DFT results

Compound	Symmetry	Method	Energy of cohesion [eV atom⁻¹]
K2S5Sn2	C2/c, No. 15	r2SCAN	3.47